{"formula": "fcc-Ir GB Σ17(530) (symmetric tilt about [001])", "xc": "r2SCAN", "closest Ir-Ir approach [angstrom]": 2.45}
{"formula": "beta-Ga2O3 (C2/m) containing 1.6×10²¹ germanium atoms per cubic centimeter in place of 4.17% of its gallium atoms", "case": "periodically repeated neutral dopants, site with 4 O neighbors and point symmetry m, r2SCAN lattice constants of the pristine host, no SOC", "xc": "LAK on r²SCAN geometries", "remark": "the same calculation in HSE06 missed its lab check; another form is close in energy, and other methods may prefer it", "optical bandgap increase with EF raised rigidly in the undoped host bands to give the same electron count [eV]": 1.350, "rigid-band electron optical effective mass of the undoped host at equal carrier density [m₀]": 0.483, "bare plasma frequency ωp of the pristine host under rigid-band n-type doping to the same carrier density [eV]": 2.13}
{"formula": "amorphous InGaZnO_x (In/Ga/Zn molar ratio 1/3/2)", "case": "O atom (neighbours Ga at 1.87 Å (which has 5 O), Ga at 1.90 Å (4 O), Zn at 1.98 Å (4 O); 3.96 Å from the defect) at an O vacancy (charge +2; the missing O was bonded to 1 In, 1 Ga and 1 Zn; nearest metals In at 2.2 Å, Ga at 2.5 Å, Zn at 2.7 Å, Zn at 3.0 Å and Ga at 3.8 Å)", "xc": "LAK on r²SCAN geometries", "remark": "such values missed their lab check; a learned potential made the glass; includes a lasting rearrangement of the glass", "¹⁷O quadrupole coupling constant (C_Q) [MHz]": 4.64, "ηQ": 0.28}
{"formula": "amorphous Al2O3 with a surface F coverage of 7.2 nm⁻²", "case": "etch step *AlF + HCl(g) → *AlF-Cl + H (on 1 O) (HCl splitting its H-Cl bond), at a site with one Al that starts bonded to F at 1.78, O at 1.80, O at 1.88, O at 1.88 and O at 1.88 Å, 1.11 nm² cell", "xc": "HSE06-D3(BJ)//r²SCAN+rVV10", "remark": "not checked against measurements; a lower path may exist; a surface atom is also pulled from its site; one patch of a glass that a learned potential made; one site of one small amorphous model; the surface is metastable, as it has a lower form", "activation energy Ea with respect to the adsorbed reactant state [eV]": 0.44, "saddle-point energy relative to the separated-reactant asymptote [eV]": -0.23, "Ea,rev [eV]": 0.91}
{"formula": "wurtzite GaN with Sc on 50% of the cation sites", "case": "(0001) film at +3% biaxial strain, one quasi-random Ga24Sc24N48 cell", "xc": "PBEsol", "remark": "the same calculation in HSE06 missed its lab check", "calculated VBM–CBM gap (counting any defect levels) [eV]": 1.98}
{"formula": "wz-Ga0.75Sc0.25N with a cation-site Al concentration of 25%", "case": "no applied stress, one quasirandom Ga24Sc12Al12N48 supercell, single-domain homogeneous reversal by way of the h-BN-type structure", "xc": "r2SCAN", "remark": "the same calculation in r2SCAN+rVV10 missed its lab check; real films switch at far lower fields", "intrinsic coercive field from the maximum slope of the switching path, forward [MV/cm]": 25.2, "backward-switching intrinsic Ec, from the steepest gradient of the energy–polarization path [MV/cm]": 24.7}
{"formula": "gas-phase electron-impact dissociative ionization e + PF3 → PF2⁺ + F + 2e", "xc": "r²SCAN-D4//ωB97X-D3(BJ)", "remark": "not checked against measurements", "thermochemical reaction threshold ΔE(0 K) [eV]": 14.55}
{"formula": "O vacancy near the interface of HfO2/SiO2 on the (001) surface of Si", "case": "1.6 Å into the amorphous HfO2 from interface 2, the first interface of SiO2 with HfO2, at a site bonded to 3 Hf, Fermi level at the VBM of Si, against O2 molecules", "xc": "HISS", "remark": "one site in one model; the defect moves or rebonds away from this site; not checked against measurements", "defect formation energy in charge state 0 [eV]": 5.80}
{"formula": "gas-phase reaction MoCp(CO)2(NO) → MoCp(CO)2 + NO", "xc": "PBE0-D3(BJ)", "Mo-N bond distance to the departing ligand in the reactant complex [angstrom]": 1.797, "Σ(Wiberg-Mayer bond orders) to the leaving ligand": 1.52, "relaxed force constant of the bond that breaks [N/m]": 526, "Σq_Bader over the atoms of the leaving ligand, reactant state [e]": -0.48, "vertical electronic dissociation energy (unrelaxed fragments) [kJ/mol]": 364}
{"formula": "antiparallel WSe2/MoSe2 van der Waals bilayer with stacking sequence AbA/BaB (bottom layer first)", "case": "bottom-to-top site notation, anions capitalized, strained to a shared in-plane lattice, under an external field D/ε0 along the layer normal, positive from bottom to top, ions frozen", "xc": "rev-vdW-DF2", "remark": "not checked against measurements", "calculated band gap under an applied electric field of -2 V/nm [eV]": 1.129, "calculated band gap under an applied electric field of -1 V/nm [eV]": 1.183, "calculated band gap under an applied electric field of -0.4 V/nm [eV]": 1.202, "calculated band gap under an applied electric field of 0 V/nm [eV]": 1.213, "calculated band gap under an applied electric field of 0.4 V/nm [eV]": 1.222, "calculated band gap under an applied electric field of 1 V/nm [eV]": 1.233}
{"formula": "Ru(0001)-p(2×2)-O (θ = 1/4, hcp sites)", "case": "O atom (bonded to C, and to 2 Ru of the surface; accepting an H bond from O) of intact adsorbed hexafluoroacetylacetone (enol), coverage = 0.99/nm2", "xc": "r²SCAN ΔSCF on r²SCAN+rVV10 geometries", "remark": "its lab check passed, but had no case like this", "O 1s BE (vs. EF, one-point calibration to experiment) [eV]": 530.82}
{"formula": "amorphous In-Zn-O with In:Zn = 2:1", "case": "In atom (bonded to 6 O at 2.11 to 2.40 Å), pristine, quenched model 2", "xc": "r2SCAN", "remark": "such values missed their lab check, which had only other elements; a learned potential made the glass", "¹¹⁵In nuclear quadrupole coupling constant (C_Q) [MHz]": -184, "ηQ": 0.43}